At the HISS+SOC level, Ta4Pt5Pd in P4/mmm, no. 123 shows a computed band gap of 0.00 eV.

At the HSE06+D3 level, ordered ScSbSe1.5Te1.5 in Pm, no. 6 shows a computed band gap of 0.68 eV.